DFT results

At the LDA level, BaAu2SiTe3Se (space group Cm) (remark: doubtful: it includes the strain energy of another functional's geometry) shows a formation enthalpy of -0.48 eV/atom.

At the PET-OMat-S+D3(BJ) (machine-learned potential) level, In2Al2PAs3 (space group Cm) shows a formation enthalpy of -0.30 eV/atom.